Calculated properties

According to HSE, AlBIn2N4 (space group I-4) has a calculated smallest valence-to-conduction band gap at the same k-point of 2.638 eV.
According to WC, Au3Ga (space group Pm-3m) has an average DOS within approximately ±0.2 eV of the Fermi level of 0.376 states/eV per atom and a mean carrier speed at the Fermi energy of 9.035 10⁵ m/s.